Calculations on Ag2Zn2InGaS6 (space group P1) with r2SCAN yield an average distance between In and its 4 nearest neighbours of 2.474 Å.
Calculations on an ultrathin sheet of orthorhombic WReS4 (space group Pmmn) (2 layers) with vdW-DF-cx yield an electron work function of 4.31 eV.
With PBEsol, we obtain for CaCuBi (space group P4/nmm) a B0 of 50 GPa.
Calculations on rhombohedral Ba2RhNi2 (space group R-3m) with SevenNet-0 (machine-learned potential) yield a formation energy from the elements of -0.24 eV per atom.